compound & method & remark & result \\
\hline
rhombohedral NaTmS$_{2}$ (0001)/tetragonal CuAlSe$_{2}$ (101) heterojunction & r2SCAN+rVV10 with HSE06 band edges & 4f levels left out & valence offset (film less substrate) 1.75 eV; conduction offset (film less substrate) 2.60 eV \\
rhombohedral Ti$_{5}$Al$_{2}$C$_{3}$ (0001)/monoclinic As$_{2}$Te$_{3}$ (100) contact & r2SCAN+rVV10 with HSE06 band edges & this method failed a lab check: a barrier's change between two metals on one substrate & electron barrier 0.539 eV; hole barrier 0.126 eV \\